Calculated properties

formula	system	functional	remark	bond dissociation energy at 0 K [eV]
the gas-phase dissociation Ni(OH)(dmap) → Ni(dmap) + OH	dmap: 1-dimethylamino-2-propoxo	B2GP-PLYP-D3(BJ)//ωB97X-D3(BJ)	not checked against measurements; spin-contaminated; an electronic state is unsure	4.80
the gas-phase dissociation Ta(NtBu)(NH2) → Ta(NtBu) + NH2	-	CCSD(T)//ωB97X-D3(BJ)	not checked against measurements; spin-contaminated	4.10
gas-phase bond fission of TaF₄(NiPr₂) yielding TaF₃(NiPr₂) + F	-	PBE0-D3(BJ)//ωB97X-D3(BJ)	not checked against measurements	5.86
gas-phase dissociation Nb(O)HEt2 → NbHEt2 + O	-	r²SCAN-D4//ωB97X-D3(BJ)	not checked against measurements	7.80
gas-phase dissociation MnCp(CO)2(PH3) → Mn(CO)2(PH3) + Cp	-	B2GP-PLYP-D3(BJ)//ωB97X-D3(BJ)	not checked against measurements; the double hybrid and the other functionals disagree; spin-contaminated	6.57
gas-phase dissociation YCl2(OiPr) → YCl(OiPr) + Cl	-	CCSD(T)//ωB97X-D3(BJ)	not checked against measurements	5.30
cleavage of the NbF₄–NCO bond in gas-phase NbF₄(NCO)	-	CCSD(T)//ωB97X-D3(BJ)	not checked against measurements	3.88
the gas-phase dissociation ScH(iPr)2 → ScH(iPr) + iPr	-	ωB97M-V//ωB97X-D3(BJ)	not checked against measurements	2.66
gas-phase bond fission of MnH(CO)₄ yielding Mn(CO)₄ + H	-	CCSD(T)//ωB97X-D3(BJ)	not checked against measurements; some of this molecule's thresholds have a large triples correction; a ground state's spin is unsure	2.99
gas-phase bond fission of FeI₂(CO)₂ yielding FeI(CO)₂ + I	-	CCSD(T)//ωB97X-D3(BJ)	not checked against measurements; a ground state's spin is unsure	2.14
gas-phase dissociation MoCl(NCMe)2 → MoCl(NCMe) + MeCN	NCMe: acetonitrile	r²SCAN-D4//ωB97X-D3(BJ)	not checked against measurements; a ground state's spin is unsure	2.13
gas-phase dissociation Hf(NMe2)3(OSiH3) → Hf(NMe2)3 + SiH3O	-	ωB97M-V//ωB97X-D3(BJ)	not checked against measurements	6.21